DFT results

tin silicide (SnSi11) in No. 115, lattice fixed to that of GeSi11 / TPSS / computed lowest direct band-gap energy E_dir: 0.263 eV
gallium aluminum arsenide (Ga6AlAs7) in No. 119 / PBEsol / ΔHf: -0.33 eV per atom
sodium iridium telluride (NaIrTe2) in No. 160 / BLYP / computed lowest direct band-gap energy E_dir: 0.602 eV
silver bismuth selenide (Ag3BiSe4) in No. 215 / PBEsol / density of states N(E) averaged over approximately EF ± 0.2 eV: 0.601 states/eV per atom / polycrystalline shear modulus in the Voigt-Reuss-Hill approximation: 8.59 GPa / Young's modulus (Voigt–Reuss–Hill average): 24.50 GPa / elastic stiffness coefficient c11: 61.02 GPa / elastic stiffness coefficient c12: 51.47 GPa / elastic stiffness coefficient c44: 12.73 GPa